Computed values

Formula, Symmetry, Case, Functional, Remark, Formation energy [eV]
Mo-Ni-Al compound Mo₂NiAl₉, P1, "neutral vacant Al site (site 1 of 5), supercell size: 36 atoms, reference: pure elements", r2SCAN+rVV10, doubtful: it includes the strain energy of another functional's geometry, 1.8
Ge₃Si₂, I4̄m2, "neutral Ge on the Si site (site 1 of 2), Si-rich environment, 30 atoms per supercell", DFT (PBEsol), -, 0.0
Fe-Ni-Cu compound Fe₂Ni₉Cu, P4/mmm, "neutral Cu on the Fe site, supercell size: 48 atoms, reference: pure elements", BEEF-vdW, doubtful: it includes the strain energy of another functional's geometry, 0.5
Ca2MgCu2, P-3m1, "neutral N interstitial, 30-atom cell, from the pure elements", HSE06 hybrid DFT, doubtful: it includes the strain energy of another functional's geometry, -1.3
titanium copper germanide TiCu₂Ge, P4/mmm, "neutral Cu on the Ti site, supercell size: 32 atoms, reference: pure elements", r2SCAN meta-GGA, -, 1.8
Er-Co-Ga compound ErCoGa₅, P4/mmm, "neutral vacant Ga site (12-fold site), supercell size: 28 atoms, reference: pure elements", MACE-MPA-0 (machine-learned potential), -, 1.3
C₂GeSi₁₃, Cm, "neutral vacant Si site (site 4 of 10), supercell size: 32 atoms, reference: pure elements", r2SCAN meta-GGA, doubtful: a label or description may not fit the structure that was computed, 1.7
lithium calcium hafnium fluoride Li₂CaHfF₈, I4̄, "neutral H interstitial, supercell size: 24 atoms, reference: pure elements", SevenNet-0 (machine-learned potential), -, 2.7